TASK on r2SCAN+rVV10 geometries run on I-doped 2H-WS2 (P63/mmc) with 2.08% of S sites substituted (7.7×10²⁰ cm⁻³), bulk layered crystal, periodic array of neutral dopants, at the undoped r2SCAN+rVV10 lattice, no spin-orbit coupling (remark: not checked against measurements; its carriers are neither clearly free nor bound) finished: doping-induced shift of the lowest sublevel of the split conduction band edge (majority spin) = -0.299 eV, spectral weight carried by the lowest component of the split majority-spin conduction band edge = 27 %, shift of the second-lowest majority-spin component of the split CBM relative to the undoped CBM = -0.069 eV, spectral weight of the second-lowest CBM-derived level (majority spin) = 35 %, shift on doping of the third-lowest level of the split conduction band edge (majority spin) = -0.003 eV, spectral weight of the third-lowest component of the split conduction band edge, spin majority = 24 %
r2SCAN meta-GGA run on SiGe (space group F-43m) doped with 3.7×10²⁰ cm⁻³ Mn occupying 1.56% of the Ge sublattice, ordered alloy, periodic array of neutral dopants, at the undoped r2SCAN lattice, no spin-orbit coupling (remark: not checked against measurements; its carriers are neither clearly free nor bound) finished: doping-induced shift of the lowest level of the split conduction band edge (minority spin) = -0.035 eV, spectral weight of the lowest component of the split conduction band minimum in the minority-spin channel = 86 %, shift of the second-lowest minority-spin CBM-derived level upon doping = 0.392 eV, spectral weight of the 2nd-lowest sublevel of the split CB edge for minority spin = 8 %
r2SCAN meta-GGA run on MgZnO2 in space group Pmc2₁ doped to 1.3×10²¹ cm⁻³ with Hf on the Zn sublattice (6.25% of sites), ordered alloy, periodic array of neutral dopants, at the undoped r2SCAN lattice, no spin-orbit coupling (remark: not checked against measurements; the conduction band edge is ill-defined) finished: doping-induced energy shift of the bottom level of the split CB edge manifold = -0.414 eV, spectral weight of the lowest level formed by splitting of the conduction band edge E_c = 69 %, shift of the second-lowest split CBM level upon doping = 1.008 eV, spectral weight of the second-lowest level of the split conduction band edge = 26 %
HSE06 on r2SCAN geometries run on 1.4×10²¹ cm⁻³ Si-doped GaAlAs2 (P-4m2 host, Ga-site dopant fraction 12.5%), ordered alloy, periodic array of neutral dopants, at the undoped r2SCAN lattice, no spin-orbit coupling (remark: not checked against measurements) finished: doping-induced energy shift of the bottom level of the split CB edge manifold = -0.334 eV, spectral weight of the lowest level formed by splitting of the conduction band edge E_c = 46 %, shift of the second-lowest split CBM level upon doping = -0.098 eV, spectral weight of the second-lowest level of the split conduction band edge = 49 %
HSE06 on r2SCAN geometries run on InSb (space group F-43m) doped with 9.0×10²⁰ cm⁻³ O occupying 6.25% of the Sb sublattice, periodic array of neutral dopants, at the undoped r2SCAN+rVV10 lattice, no spin-orbit coupling (remark: not checked against measurements; its carriers are neither clearly free nor bound; the conduction band edge is ill-defined) finished: doping-induced energy shift of the bottom level of the split CB edge manifold = -1.163 eV, spectral weight of the lowest level formed by splitting of the conduction band edge E_c = 54 %, shift of the second-lowest split CBM level upon doping = 1.175 eV, spectral weight of the second-lowest level of the split conduction band edge = 40 %
r2SCAN on r2SCAN+rVV10 geometries run on Zr-doped 2H-WSe2 (P63/mmc) with 4.17% of W sites substituted (6.7×10²⁰ cm⁻³), bulk layered crystal, periodic array of neutral dopants, at the undoped r2SCAN+rVV10 lattice, no spin-orbit coupling (remark: not checked against measurements) finished: doping-induced energy shift of the bottom level of the split CB edge manifold = -0.016 eV, spectral weight of the lowest level formed by splitting of the conduction band edge E_c = 36 %, shift of the second-lowest split CBM level upon doping = 0.048 eV, spectral weight of the second-lowest level of the split conduction band edge = 31 %, shift ΔE of the third-lowest CBM-derived level upon doping = 0.116 eV, spectral weight of the third-lowest level into which the conduction band edge splits = 28 %
r2SCAN meta-GGA run on β-Ga2O3:As (C2/m) with [As] = 3.2×10²¹ cm⁻³ (8.33% of the Ga sites), periodic array of neutral dopants, site beside 6 O, at the undoped r2SCAN lattice, site symmetry m, no spin-orbit coupling (remark: not checked against measurements; the conduction band edge is ill-defined) finished: doping-induced energy shift of the bottom level of the split CB edge manifold = -1.883 eV, spectral weight of the lowest level formed by splitting of the conduction band edge E_c = 36 %, shift of the second-lowest split CBM level upon doping = 0.672 eV, spectral weight of the second-lowest level of the split conduction band edge = 61 %
r2SCAN meta-GGA run on InAs (space group F-43m) doped with 2.8×10²⁰ cm⁻³ N occupying 1.56% of the As sublattice, periodic array of neutral dopants, at the undoped r2SCAN+rVV10 lattice, no spin-orbit coupling (remark: not checked against measurements; the doped cell's gap is inverted; the doped cell is a semimetal) finished: doping-induced energy shift of the bottom level of the split CB edge manifold = -0.183 eV, spectral weight of the lowest level formed by splitting of the conduction band edge E_c = 86 %, shift of the second-lowest split CBM level upon doping = 0.782 eV, spectral weight of the second-lowest level of the split conduction band edge = 11 %
HSE06 on r2SCAN geometries run on heavily Bi-doped diamond (Fd-3m, doping concentration 1.4 × 10²¹ cm⁻³, 0.781% of C lattice sites), periodic array of neutral dopants, at the undoped r2SCAN lattice, no spin-orbit coupling (remark: not checked against measurements; its carriers are neither clearly free nor bound) finished: doping-induced energy shift of the bottom level of the split CB edge manifold = -0.207 eV, spectral weight of the lowest level formed by splitting of the conduction band edge E_c = 40 %, shift of the second-lowest split CBM level upon doping = -0.116 eV, spectral weight of the second-lowest level of the split conduction band edge = 49 %
LAK on r2SCAN geometries run on GaSb (space group F-43m) doped with 2.7×10²⁰ cm⁻³ Ge occupying 1.56% of the Ga sublattice, periodic array of neutral dopants, at the undoped r2SCAN+rVV10 lattice, no spin-orbit coupling (remark: not checked against measurements; the conduction band edge is ill-defined) finished: doping-induced energy shift of the bottom level of the split CB edge manifold = -0.250 eV, spectral weight of the lowest level formed by splitting of the conduction band edge E_c = 32 %, shift of the second-lowest split CBM level upon doping = 0.028 eV, spectral weight of the second-lowest level of the split conduction band edge = 62 %
LAK on r2SCAN+rVV10 geometries run on HfS2 in space group P-3m1 doped to 6.2×10²⁰ cm⁻³ with Ta on the Hf sublattice (4.17% of sites), bulk layered crystal, periodic array of neutral dopants, at the undoped r2SCAN+rVV10 lattice, site symmetry -3m, no spin-orbit coupling (remark: not checked against measurements; another form is close in energy, and other methods may prefer it) finished: doping-induced shift of the lowest sublevel of the split conduction band edge (majority spin) = -0.492 eV, spectral weight carried by the lowest component of the split majority-spin conduction band edge = 13 %, shift of the second-lowest majority-spin component of the split CBM relative to the undoped CBM = -0.092 eV, spectral weight of the second-lowest CBM-derived level (majority spin) = 54 %, shift on doping of the third-lowest level of the split conduction band edge (majority spin) = 0.080 eV, spectral weight of the third-lowest component of the split conduction band edge, spin majority = 25 %
r2SCAN meta-GGA run on Si (Fd-3m) substitutionally doped with 1.5×10²¹ cm⁻³ S (3.12 at.%), periodic array of neutral dopants, at the undoped r2SCAN lattice, no spin-orbit coupling (remark: not checked against measurements; its carriers are neither clearly free nor bound; the conduction band edge is ill-defined) finished: doping-induced energy shift of the bottom level of the split CB edge manifold = -0.325 eV, spectral weight of the lowest level formed by splitting of the conduction band edge E_c = 62 %, shift of the second-lowest split CBM level upon doping = 0.244 eV, spectral weight of the second-lowest level of the split conduction band edge = 31 %
r2SCAN meta-GGA run on InSb (space group F-43m) doped with 4.5×10²⁰ cm⁻³ C occupying 3.12% of the Sb sublattice, periodic array of neutral dopants, at the undoped r2SCAN+rVV10 lattice, no spin-orbit coupling (remark: not checked against measurements; the doped cell's gap is inverted) finished: doping-induced energy shift of the bottom level of the split CB edge manifold = -0.218 eV, spectral weight of the lowest level formed by splitting of the conduction band edge E_c = 84 %, shift of the second-lowest split CBM level upon doping = 0.576 eV, spectral weight of the second-lowest level of the split conduction band edge = 11 %
HSE06 on r2SCAN geometries run on InSb (space group F-43m) doped with 4.5×10²⁰ cm⁻³ Si occupying 3.12% of the In sublattice, periodic array of neutral dopants, at the undoped r2SCAN+rVV10 lattice, no spin-orbit coupling (remark: not checked against measurements) finished: doping-induced energy shift of the bottom level of the split CB edge manifold = -0.179 eV, spectral weight of the lowest level formed by splitting of the conduction band edge E_c = 88 %, shift of the second-lowest split CBM level upon doping = 0.516 eV, spectral weight of the second-lowest level of the split conduction band edge = 9 %
LAK on r2SCAN+rVV10 geometries run on Hf-doped 2H-MoSe2 (P63/mmc) with 4.17% of Mo sites substituted (6.7×10²⁰ cm⁻³), bulk layered crystal, periodic array of neutral dopants, at the undoped r2SCAN+rVV10 lattice, no spin-orbit coupling (remark: not checked against measurements; its carriers are neither clearly free nor bound) finished: doping-induced energy shift of the bottom level of the split CB edge manifold = -0.009 eV, spectral weight of the lowest level formed by splitting of the conduction band edge E_c = 41 %, shift of the second-lowest split CBM level upon doping = 0.082 eV, spectral weight of the second-lowest level of the split conduction band edge = 54 %
LAK on r2SCAN+rVV10 geometries run on HfS2 in space group P-3m1 doped to 6.2×10²⁰ cm⁻³ with Re on the Hf sublattice (4.17% of sites), bulk layered crystal, periodic array of neutral dopants, at the undoped r2SCAN+rVV10 lattice, no spin-orbit coupling (remark: not checked against measurements) finished: doping-induced shift of the lowest sublevel of the split conduction band edge (majority spin) = 0.051 eV, spectral weight carried by the lowest component of the split majority-spin conduction band edge = 75 %, shift of the second-lowest majority-spin component of the split CBM relative to the undoped CBM = 0.213 eV, spectral weight of the second-lowest CBM-derived level (majority spin) = 9 %
TASK on r2SCAN+rVV10 geometries run on 2H-MoS2 (P63/mmc) with Zr on 2% of the Mo sites (3.7×10²⁰ cm⁻³), bulk layered crystal, periodic array of neutral dopants, at the undoped r2SCAN+rVV10 lattice, no spin-orbit coupling (remark: not checked against measurements; its carriers just fill a band of the ordered array, and might be free in a random alloy) finished: doping-induced energy shift of the bottom level of the split CB edge manifold = 0.011 eV, spectral weight of the lowest level formed by splitting of the conduction band edge E_c = 81 %, shift of the second-lowest split CBM level upon doping = 0.063 eV, spectral weight of the second-lowest level of the split conduction band edge = 14 %
TASK on r2SCAN geometries run on AlAs (F-43m) with 6.25% of the As atoms replaced by C (1.4×10²¹ cm⁻³), periodic array of neutral dopants, at the undoped r2SCAN lattice, no spin-orbit coupling (remark: not checked against measurements) finished: doping-induced energy shift of the bottom level of the split CB edge manifold = -0.028 eV, spectral weight of the lowest level formed by splitting of the conduction band edge E_c = 66 %, shift of the second-lowest split CBM level upon doping = 0.194 eV, spectral weight of the second-lowest level of the split conduction band edge = 29 %
LAK on r2SCAN geometries run on Ge (Fd-3m) substitutionally doped with 1.4×10²¹ cm⁻³ Zn (3.12 at.%), periodic array of neutral dopants, at the undoped r2SCAN lattice, no spin-orbit coupling, conduction band edge taken at L (remark: not checked against measurements) finished: doping-induced energy shift of the bottom level of the split CB edge manifold = 0.107 eV, spectral weight of the lowest level formed by splitting of the conduction band edge E_c = 73 %, shift of the second-lowest split CBM level upon doping = 0.420 eV, spectral weight of the second-lowest level of the split conduction band edge = 18 %
r2SCAN meta-GGA run on I-substituted cubic ZnS (F-43m) ([I] = 1.6×10²¹ cm⁻³, 6.25% of S sites), periodic array of neutral dopants, at the undoped r2SCAN lattice, no spin-orbit coupling (remark: not checked against measurements) finished: doping-induced energy shift of the bottom level of the split CB edge manifold = -0.147 eV, spectral weight of the lowest level formed by splitting of the conduction band edge E_c = 72 %, shift of the second-lowest split CBM level upon doping = 0.583 eV, spectral weight of the second-lowest level of the split conduction band edge = 26 %
LAK on r2SCAN+rVV10 geometries run on I-doped 2H-MoSe2 (P63/mmc) with 2.08% of Se sites substituted (6.7×10²⁰ cm⁻³), bulk layered crystal, periodic array of neutral dopants, at the undoped r2SCAN+rVV10 lattice, no spin-orbit coupling (remark: not checked against measurements; its carriers are neither clearly free nor bound; the conduction band edge is ill-defined) finished: doping-induced shift of the lowest sublevel of the split conduction band edge (majority spin) = -0.230 eV, spectral weight carried by the lowest component of the split majority-spin conduction band edge = 31 %, shift of the second-lowest majority-spin component of the split CBM relative to the undoped CBM = -0.012 eV, spectral weight of the second-lowest CBM-derived level (majority spin) = 61 %
TASK on r2SCAN geometries run on ZnSe (space group F-43m) doped with 6.9×10²⁰ cm⁻³ Ga occupying 3.12% of the Zn sublattice, periodic array of neutral dopants, at the undoped r2SCAN lattice, no spin-orbit coupling (remark: not checked against measurements; its carriers are neither clearly free nor bound; the conduction band edge is ill-defined) finished: doping-induced shift of the lowest sublevel of the split conduction band edge (majority spin) = -0.670 eV, spectral weight carried by the lowest component of the split majority-spin conduction band edge = 36 %, shift of the second-lowest majority-spin component of the split CBM relative to the undoped CBM = 0.207 eV, spectral weight of the second-lowest CBM-derived level (majority spin) = 62 %